r2SCAN+rVV10 shifted to the HSE06 gap gives zinc pertechnetate (ZnTc2O8) in P-3m1 a refractive index at 589 nm (across c) of 2.14 and a refractive index at 589 nm (along c) of 2.15.
r2SCAN gives NiCu2Zn5 in I4/mmm a shear modulus of 41.4 GPa, a Young's modulus of 113 GPa, a Poisson ratio of 0.36, a density of 8.51 g/cm³, a hydrostatic bulk modulus of 134 GPa and a universal anisotropy index of 5.7.